* hexagonal vanadium diselenide (P-6m2), 2D sheet, 4 layers: r2SCAN+rVV10 electron affinity (EA) 5.30 eV
* triclinic Cd4Zn2S5Se (P1): DFT-PBEsol cell volume per atom 23.2 Å3/atom
* monoclinic ordered Rb0.2Na0.8I (C2/m), neutral I vacancy (VI) (next to 4 Na and 2 Rb), 30-atom cell: DFT-r2SCAN total magnetic moment per cell 1 Bohr magnetons, largest local spin magnetic moment μ_spin 0.037 Bohr magnetons
* tetragonal ZnRu2O6 (P4_2/mnm), (1 0 1) face, 8.1 Å film: TM E_vac − E_F 6.23 eV
* YNbSe4 (I41/a): DFT-PBEsol E_f -0.99 eV atom⁻¹
* Ga4AlAs5 (Imm2), (100) surface, 6.0 Å film: HSE06@PBE calculated bandgap 0.88 eV [experimental value: Al0.2Ga0.8As (alloy, F-43m): band gap = 1.76 eV (film, low temperature, -400 mV bias, photocurrent onset)]
* stannite SnHgCu2Se4 (I-42m), B dopant on a Sn site (BSn), 1 in 4: DFT-HSE06 (remark: doubtful: it includes the strain energy of another functional's geometry) energy of substitution 1.78 eV
* Pd2PtTe3Se3, neutral Pd-on-Te antisite (PdTe) in a sheet, 36-atom cell: DFT (LDA) calculated width of the largest electronic gap close to E_F 0.597 eV, calculated HOMO-LUMO gap 0.597 eV
* Cu2In2Sb (C2/m), (010) surface, 11.5 Å film: DFT (LDA) density of states within about 0.2 eV of the Fermi energy 0.368 states/eV per atom
* Ba3PbO5 (P-43m): WC (remark: doubtful: it includes the strain energy of another functional's geometry) E_f -2.16 eV atom⁻¹
* hexagonal PdVS2 (P-6m2), (11-20) face, 4.6 Å film: HSEsol calculated bandgap 0.00 eV
* monoclinic ordered Al0.5Ga0.5SnTe (P2/m): HSE06+D3(BJ) cell volume per atom 30.8 Å3/atom
* orthorhombic VNb2ZrN4 (Pmm2): HSE12s density of states within about 0.4 eV of the Fermi energy 0.289 states/eV per atom
* tetragonal FePd2Ni (P4/mmm): LDA (VWN) calculated bandgap 0.00 eV
* monoclinic ordered Zr0.25Ti0.75O2 (Pm): DFT-r2SCAN median energy of optical transitions 6.639 eV, energy of mixing ΔE_mix (reference states: TiO2 and ZrO2, both in space group Pnma) 30.54 meV per atom
* Hf4Al3 (P6/mmm), Y substituting for Hf (14-fold site), under +3% of biaxial strain in the (0001) plane, 6.25% Y: DFT-PBEsol density of states within about 0.4 eV of the Fermi energy 0.529 states/eV per atom
* tetragonal SnSi4CGe4 (I-4m2), B dopant on a C site (BC), 1 in 5: GFN1-xTB (tight binding) density of states within about 0.4 eV of the Fermi energy 0.168 states/eV per atom
* orthorhombic VWO4 (Pbcn), (0 1 0) face, 11.0 Å film: DFT-r2SCAN (remark: not the ground state) VBM depth below vacuum 5.07 eV
* tetragonal SnIn2Au4Sb (I4/mmm), (1 0 0) face, 8.4 Å film: MACE-MPA-0 (machine-learned potential) surface energy γ 0.31 J/m²
* tetragonal ordered Ta2W0.5Mo2.5 (P4/mmm), neutral Ta vacancy (VTa) (site 2 of 2), 40-atom cell: r2SCAN+SOC density of states within about 0.4 eV of the Fermi energy 0.646 states/eV per atom
* hexagonal BiAuSr (P6_3mc), neutral Au vacancy (VAu), 24-atom cell: DFT-PBEsol mean outward relaxation of the nearest neighbours around the defect -0.174 Å, greatest distance moved by any host atom 0.203 Å
* tetragonal Zn2Cu4Y (I4/mmm), (1 0 0) face, 6.4 Å film: DFT-r2SCAN surface energy γ 1.53 J/m²
* hexagonal Zn4Mg6Ba (P-6m2): HISS density of states within about 0.4 eV of the Fermi energy 0.333 states/eV per atom
* L12 Co3Ti (Pm-3m), Ge dopant on a Ti site (GeTi), 1 in 8: DFT-PBEsol density of states within about 0.4 eV of the Fermi energy 1.370 states/eV per atom, degree of spin polarisation around E_F -12.96 %, largest local spin magnetic moment μ_spin 0.273 Bohr magnetons